Calculated properties

Crystal  Symmetry  System  Method  Remark  Formation energy [eV]
Zr5CSb3  P63/mcm  V(Zr)^{×} (17-fold site), 36-atom supercell, referenced to the pure elements  DFT-r2SCAN  -  2.58
Sr2ScSbO6  I4/m  neutral Sb-on-Sr antisite, 30-atom cell, from the pure elements  DFT-r2SCAN  -  7.16
Zr6NO2  Pnnm  V(O)^{×}, 36-atom supercell, referenced to the pure elements  DFT-HSE06  doubtful: it includes the strain energy of another functional's geometry  5.48
Pb3La5Sb  P63/mcm  V(Sb)^{×}, 36-atom supercell, referenced to the pure elements  DFT-r2SCAN  -  2.21
CoV15  Cmmm  Vac(V)^{×} (site 2 of 7), 32-atom host supercell, Co-rich regime  DFT-r2SCAN  -  3.03
Al5Mg7Sr  Cm  V(Mg)^{×} (next to 5 Al, 8 Mg and 1 Sr), 26-atom supercell, referenced to the pure elements  DFT-PBEsol  -  1.01
BiAl2Pd9  P4/mmm  V(Al)^{×}, 48-atom supercell, referenced to the pure elements  DFT-HSE06  doubtful: it includes the strain energy of another functional's geometry  3.78
Al4SrBa  F-43m  Sr(Ba)^{×}, 24-atom supercell, referenced to the pure elements  DFT-PBEsol  -  -0.16
Cu6ScO8  Fm-3m  V(Cu)^{×}, 30-atom supercell, referenced to the pure elements  DFT-r2SCAN  -  2.12
In7GaP5As3  P3m1  neutral In vacancy (site 2 of 7), 48-atom cell, from the pure elements  DFT-PBEsol  doubtful  3.05
IrFe3  R-3m  V(Ir)^{×}, 32-atom host supercell, Fe-rich regime  OFR2  doubtful: it includes the strain energy of another functional's geometry  2.33
Mo2WNbSe8  Imm2  W(Se)^{×} (site 2 of 4), 24-atom supercell, referenced to the pure elements  r2SCAN+rVV10  -  5.58